DFT (r2SCAN) predicts that NiCuAl3 (P-3m1) has a rigidity modulus of 95 GPa and a Young's modulus (Y) of 230 GPa. r2SCAN+rVV10 predicts that K2InAlSe4 (I-42m) has a rigidity modulus of 18 GPa and a Young's modulus (Y) of 45 GPa. r2SCAN+U+rVV10 gives BiNi2TaRe2O14 (P3) a rigidity modulus of 31 GPa and a Young's modulus (Y) of 79 GPa. DFT (r2SCAN) predicts that Na3Ti8N12 (P-3m1) has a rigidity modulus of 87 GPa and a Young's modulus (Y) of 217 GPa.